Simulation summary

1. LiSrTeI (R-3m): r2SCAN+rVV10 layer electron affinity 3.08 eV, layer thickness between outermost nuclei 11.33 Å, layer strain when freed 0.0 %, layer spacing in the crystal 14.69 Å, shortest contact between layers 4.32 Å
2. Y2Mn2B2C (C2/m), (1 0 0) surface plane, terminated by a half layer of Y, with C beneath: DFT (r2SCAN) work function 3.17 eV
3. α-NiMoO4, neutral Ni vacancy, Wyckoff position 4g (0, 0.19, 0), Ni-rich limit: r2SCAN+U formation energy 5.40 eV
4. Ag2MgSiTe4 (I-42m), vanadium-on-Mg substitution: r2SCAN+rVV10 with HSE06 band edges (remark: further charges may be stable) zero phonon line (electron capture at charge +1) 1.01 eV, relaxation energy (electron capture at charge +1) 0.24 eV, mean phonon energy (electron capture at charge +1) 19 meV, lower bound on the Huang Rhys factor (electron capture at charge +1) 12.1, classical barrier to nonradiative capture (electron capture at charge +1) 0.64 eV, emission peak if radiative (electron capture at charge +1) 0.78 eV